1. Cs2SnGeBr6 (P4/mmm): PET-MAD-S 1.6 (machine-learned potential) volume 36.8 Å3/atom
2. Fe3Co2Ni2 (Cm), +4.5% equibiaxial strain in (010): PBEsol maximum first-shell Ni–neighbour separation r_max 2.895 Å, strain along the (010) plane normal -3.466 %
3. CdSnS2 (P3m1): GLLB-SC computed band gap Eg 1.69 eV
4. PbTiO2Te (P4/mmm): SevenNet-l3i5 (machine-learned potential) volume 19.1 Å3/atom
5. YAlN2 (P3m1): HSE06 computed minimum vertical band gap 3.754 eV
6. B2 RuZr (Pm-3m): SCAN computed band gap Eg 0.00 eV
7. ZrTiSi2 (Pmm2), under 10 GPa pressure: WC N(E) within ~0.2 eV of EF 0.503 states/eV per atom
8. Au6GaAlF12 (R-3m), under 10 GPa pressure: HSE06@PBE computed minimum vertical band gap 1.354 eV
9. In2SeS (P6_3mc): LAK computed minimum vertical band gap 1.362 eV
10. monoclinic Ga2O3, +1% [010] uniaxial strain: PBEsol computed minimum vertical band gap 1.911 eV; vs measured: unstrained Ga2O3 (β, C2/m): smallest direct gap 4.9 eV (ARPES)
11. MnSb2F12, two-dimensional (2D) nanosheet, uniaxial strain εyy = +1.5%, y in-plane and ⊥ shortest lattice vector: PBEsol electron affinity 6.18 eV
12. Ga4NPSb2 (R3m), under 1 GPa pressure: PBE N(E) within ~0.2 eV of EF 0.156 states/eV per atom
13. La3YO6 (P3m1): PBE0 computed band gap Eg 6.21 eV
14. ZrTiSn2S8, sheet, +3% biaxial strain in its plane: PBE computed minimum vertical band gap 1.052 eV
15. MnFePtNi (Pmm2), -1.5% equibiaxial strain in (001): LDA magnetic moment 0.00 μ_B/atom
16. RuNiSi2 (P2_1), -3% [001] uniaxial strain: vdW-DF-cx elastic strain energy 9.328 meV atom⁻¹, σ (uniaxial, tension positive) -8.394 GPa